Simulation summary

formula & system & method & remark & calculated energy gap of the pure host crystal [eV] \\
\hline
Zn2SnO4 (P4122) with substitutional Ti_Zn on 3.12% of Zn sites, 7.7×10²⁰ /cm³ & charge-neutral periodic doping, site bonded to 6 oxygen atoms, cell fixed to the undoped r2SCAN lattice, no spin-orbit interaction & r2SCAN & not checked against measurements & 2.006 \\